We ran rigid-ion Morse (force field) on ordered Sn0.5Si0.5O2 (I41md, tetragonal) (remark: doubtful: the cell and its end members may not have kept one structure) and found that its ΔH_mix relative to SnO2 (P42/mnm) and SiO2 (P42/mnm) is 109 meV atom⁻¹.